Formula, Space group, System, Functional, Remark, Result, experimental value
(1 1 0) Zr5RuCo4 surface, P4/mmm, 4.5-Å-thick slab, PBEsol+SOC, -, magnetic moment 0.0 μB per atom, -
GaAlSe3, C2/m, -, GAM, doubtful: it includes the strain energy of another functional's geometry, formation energy -0.3 eV per atom, -
(1 1 0) Sc3Ir2Sn surface, P4/mmm, 8.8-Å-thick slab, DFT (r2SCAN), -, surface energy 1.4 J/m², -
Ti2Rh, I4/mmm, "Ru substitutional on Rh (RuRh), 1 in every 9 substituted", DFT (r2SCAN), -, density of states within about 0.4 eV of the Fermi level 0.594 states/eV per atom, -
Mg5Rh2Pt, Pbam, "neutral Mg vacancy (13-fold site), 32-atom cell", HISS, -, density of states within about 0.4 eV of the Fermi level 0.261 states/eV per atom, -
TlSe-type TlS, -, -, DFT (LDA), -, formation energy -0.3 eV per atom, "formation enthalpy = -52.72 kJ/mol, or -0.2732 eV/atom (298 K)"
Hf3Si2, P4/mbm, "Nb substitutional on Si (NbSi), 1 in every 12 substituted", DFT (r2SCAN), -, density of states within about 0.4 eV of the Fermi level 0.594 states/eV per atom, -
YSeF, P63/mmc, "(10-10) surface, 7.0 Å film", PET-MAD-S 1.6+D3(BJ) (machine-learned potential), -, surface energy 1.0 J/m², -
ordered Sn0.5Ge0.5, P-6m2, "neutral Ge-on-Sn antisite (GeSn) (site 1 of 3), periodic cell with 36 atoms", hybrid DFT (HSE06), -, computed gap between filled and empty levels 0.000 eV, -
Hg3Zn4Te7, Cm, "Cd substitutional on Zn (CdZn) (site 4 of 4), 1 in every 12 substituted", r2SCAN+D4, -, computed widest gap near the Fermi level 0.501 eV; computed gap between filled and empty levels 0.501 eV, -
LaFeSi3, I4mm, "neutral interstitial Fe (Fe_i), 25-atom cell, chemical potentials of the pure elements", PET-OMat-S (machine-learned potential), -, formation energy 0.6 eV, -
(1 0 1) ordered CoGa0.8Al0.2 surface, P4/mmm, 5.6-Å-thick slab, DFT (r2SCAN), -, magnetic moment 0.5 μB per atom, -
C49 TiSi2, -, -, HSE12s, -, density of states within about 0.2 eV of the Fermi level 0.205 states/eV per atom, -
MgTi3Co4, R-3m, "Ni substitutional on Co (NiCo) (next to 6 Co, 1 Mg and 7 Ti), 1 in every 16 substituted", DFT (r2SCAN), -, lattice constant a 4.216 Å; lattice constant c 20.67 Å; mean distance from the doped site to its 14 nearest neighbours 2.749 Å; change in volume per atom 0.264 %, -
LaScIn, P4/nmm, "Zn substitutional on In (ZnIn), 1 in every 8 substituted", DFT (LDA), -, density of states within about 0.4 eV of the Fermi level 1.196 states/eV per atom, -
BeCdZn2S4, R3m, "neutral Cd-on-Zn antisite (site 2 of 2), 32-atom cell, from the pure elements", hybrid DFT (HSE06), doubtful: it includes the strain energy of another functional's geometry, formation energy 0.7 eV, -
Mo2Pd10Cu3Ag, Amm2, -, EAM (force field), -, bulk modulus 156 GPa, -
(11-20) KPrO2 surface, R-3m, 3.6-Å-thick slab, DFT (PBEsol), -, magnetic moment 0.5 μB per atom, -
(11-20) AlB2-type BaGa2 surface, -, 8.7-Å-thick slab, vdW-DF-cx, -, work function 2.5 eV, -
V2In, I4/mmm, -, TM, -, density of states within about 0.2 eV of the Fermi level 0.728 states/eV per atom; mean Fermi velocity 3.367 10⁵ m/s, -
(1 0 0) SrPt2ZnGe surface, I-4m2, 8.7-Å-thick slab, HISS, doubtful: it includes the strain energy of another functional's geometry, surface energy 1.0 J/m², -
LuAuSi, P-6m2, -, hybrid DFT (HSE06), -, computed band gap 0.0 eV, -
Ga2Al2N3P, R3m, -, r2SCAN+SOC, -, computed band gap 0.0 eV, -
ordered In0.5Ga0.5S0.5Se0.5, P3m1, "free-standing 2D crystal, 4-layer slab", DFT (LDA), doubtful, ionization energy 5.9 eV, -